First-principles data

| Compound | Symmetry | Case | Theory | Remark | Result |
|---|---|---|---|---|---|
| TlCaSbCl6 (11-20) | P312 | 7.0-Å-thick slab | PBEsol | - | EA 3.6 eV |
| Al7P5As2 | R3m | Te substituting for As (site 1 of 2), 1 in 8 | HSE06 | - | calculated widest band gap in the vicinity of the Fermi level 1.917 eV; calculated energy gap between occupied and unoccupied states 0.000 eV |
| Fe4LuGe2 (1 0 0) | P42/mnm | 7.0-Å-thick slab | PBEsol | - | average distance from each atom to its closest neighbor 2.351 Å; distance between the top and bottom atomic planes of the slab 6.802 Å; minimum distance between any two atoms 2.238 Å |
| ZnPtZr4 | C2/m | - | PET-OMAD-S (machine-learned potential) | - | Hill-averaged shear modulus GH 37.05 GPa; polycrystalline Young's modulus (Hill) 100.3 GPa; VRH Poisson's ratio 0.354; polycrystalline P-wave velocity 4.300 km/s; S-wave velocity of the polycrystalline material 2.045 km/s; elastic-constant Debye temperature TD 254.3 K |
| TlKS | Pnma | - | WC | - | median energy of optical excitations 4.020 eV |
| BiY6Se5 | C2/m | - | PET-OMat-S (machine-learned potential) | - | frequency of the lowest Γ-point optical mode (negative values denote imaginary frequencies) 52.42 cm^-1 |
| PdCuAl2 | P4/mmm | neutral Cu-on-Pd antisite, 32-atom cell | PBEsol | - | electronic density of states near the Fermi level (within about 0.4 eV) 0.212 states/eV per atom |
| InZn3Ca4 | I4/mmm | neutral V(Zn) (site 2 of 2), 32-atom supercell, elemental reference states | MACE-MPA-0 (machine-learned potential) | - | energy of formation 0.7 eV |
| Co5Ir2 | R-3m | Rh(Co) (site 2 of 3), doped with 20% rhodium | PBEsol | - | a-axis length 2.609 Å; lattice constant c 43.36 Å; average bond length at the dopant site (12 nearest neighbors) 2.588 Å; relative variation of the volume per atom 3.363 % |
| ScLiK2Cl6 | I4/m | - | MACE-MPA-0+D3(BJ) (machine-learned potential) | - | Hill-averaged shear modulus GH 12.94 GPa; polycrystalline Young's modulus (Hill) 33.66 GPa; elastic stiffness c11 45.67 GPa; elastic stiffness c12 14.68 GPa; elastic stiffness c13 22.22 GPa; elastic stiffness c33 44.15 GPa |
| thortveitite (Sc2Si2O7) | C2/m | Mn substituting for Sc, 1 in 6 | HSE06 | - | calculated widest band gap in the vicinity of the Fermi level 3.146 eV; calculated energy gap between occupied and unoccupied states 3.146 eV; total spin magnetic moment of the cell 4 μB; largest single-site spin moment (m_max) 3.795 μB |
| Mn4Co3Ni | I4/mmm | (100) surface, 8.0 Å film | r2SCAN | - | electronic density of states near the Fermi level (within about 0.2 eV) 0.478 states/eV per atom; spin polarisation in the vicinity of the Fermi level 6.56 %; largest single-site spin moment (m_max) 3.761 μB |
| RhIrMnHf (1 1 0) | F-43m | 8.9-Å-thick slab | PBEsol | - | E_surf 2.1 J/m2 |
| AlCuAg2Se4 | I-4 | Mg(Cu), sublattice concentration 1/4 | SevenNet-0 (machine-learned potential) | - | substitution energy -2.2 eV |
| ZrS2I2 | P-1 | free-standing 2D crystal, 2 monolayers | HISS | - | EA 4.3 eV |
| GaY2Si2 | P4/mbm | neutral Y(Ga), 30-atom supercell, elemental reference states | r2SCAN | doubtful | energy of formation 0.2 eV |
| Hf3PtS8 | - | neutral Hf vacancy (site 1 of 2) in a sheet, 36-atom cell, from the pure elements | PET-OMat-S (machine-learned potential) | - | energy of formation 8.6 eV |
| WMoSi2 | P4mm | Hf substituting for Mo, 1 in 8 | r2SCAN+rVV10 | - | substitution energy 0.6 eV |
| Pd3Pt3Y2 | Pmmm | Ag(Pt) (site 3 of 3), sublattice concentration 1/12 | rev-vdW-DF2 | doubtful: it includes the strain energy of another functional's geometry | substitution energy 0.6 eV |
| CuTiHf (1 1 0) | I4mm | 6.4-Å-thick slab | r2SCAN+D3(BJ)+SOC | - | electronic density of states near the Fermi level (within about 0.2 eV) 1.339 states/eV per atom |
| RuWPt4Al8 | C2/m | - | r2SCAN | - | electronic density of states near the Fermi level (within about 0.4 eV) 0.448 states/eV per atom; mixing energy relative to RuPt2Al4 and WPt2Al4 in the R-3m structure 6.357 meV per atom |
| RhRu3 (1 0 0) | Imm2 | 8.1-Å-thick slab | r2SCAN | - | average distance from each atom to its closest neighbor 2.562 Å; distance between the top and bottom atomic planes of the slab 6.646 Å; minimum distance between any two atoms 2.539 Å |
| pyrochlore-type Zr2La2O7 | - | - | r2SCAN+D3(BJ)-ATM | - | calculated widest band gap in the vicinity of the Fermi level 4.557 eV; calculated energy gap between occupied and unoccupied states 4.557 eV |
| Sc2Cu2Hf2AsS7 | P21/m | middle pair | MS0 | doubtful: it includes the strain energy of another functional's geometry | energy change ΔE on forming the pair from isolated defects -0.219 eV |
| GaAgSTe | Cc | Zn(Ga), sublattice concentration 1/8 | PET-MAD-S 1.6 (machine-learned potential) | - | substitution energy 0.0 eV |
| Mn2VNb | P4/mmm | - | revTPSS | - | electronic density of states near the Fermi level (within about 0.4 eV) 0.502 states/eV per atom |
| Sc4PbBa2O9 | R-3m | - | MACE-MPA-0+D3(BJ) (machine-learned potential) | doubtful: the cell and its end members may not have kept one structure | mixing energy relative to Ba3Sc4O9 and Pb3Sc4O9 in the R-3m structure 20.31 meV per atom |
| SnCdCu2S2Se2 | Fmm2 | P(Se), sublattice concentration 1/8 | r2SCAN | - | substitution energy 1.0 eV |
| Al2In3N3As2 | Cm | neutral Li(i), 30-site supercell | r2SCAN | - | largest host-atom relaxation distance 0.162 Å |
| Ga2Zn2Sc | I4/mmm | Si(Ga), sublattice concentration 1/10 | HSE12 | - | electronic density of states near the Fermi level (within about 0.4 eV) 0.184 states/eV per atom |
| TiMoS2Se2 | P3m1 | neutral Mo vacancy, 24-atom cell | HSE06+D3(BJ) | doubtful: the cell, or its vacuum, may be too small for this result | electronic density of states near the Fermi level (within about 0.4 eV) 0.265 states/eV per atom |
| Mo2BC | Cmcm | N(C), sublattice concentration 1/8 | SOGGA11 | - | electronic density of states near the Fermi level (within about 0.4 eV) 0.398 states/eV per atom |